{"compound": "monoclinic Ga2O3", "system": "substitutional N on the O site (N_O), charge +2, spin 1/2, on the O site with 3 Ga at a mean 1.91 Å, about C1 symmetry, nucleus: Ga with 5 O at 1.90 to 2.00 Å, 2.98 Å from the atom with the most spin", "method": "DD-PBE0 on HSE06 geometries", "⁶⁹Ga quadrupole coupling constant [MHz]": 29.2, "local spin population from Voronoi analysis [electrons]": 0.006}
{"compound": "gaseous ScCp2Cl", "method": "ωB97X-D3(BJ)", "molecular dipole moment [D]": 3.62}
{"compound": "gas-phase reaction PdCp(allyl) + H2O → PdCp(OH) + propene", "method": "ωB97M(2)//PBE0-D3(BJ)", "remark": "not checked against measurements; a ground state's spin is unsure", "enthalpy change of the reaction at 298 K [kJ/mol]": 180.2}
{"compound": "HCl(ads) on Al3Sc(111) with Al/Sc termination", "method": "r2SCAN+rVV10//rev-vdW-DF2", "remark": "the same calculation in rev-vdW-DF2 missed its lab check on binding energies; some starts fell apart, so it may be short-lived", "ΔG_ads (harmonic approximation, 200 °C, 10 Pa) [eV]": 0.52, "ΔG_ads (harmonic approximation, 300 °C, 10 Pa) [eV]": 0.70, "ΔG_ads (harmonic approximation, 400 °C, 10 Pa) [eV]": 0.88}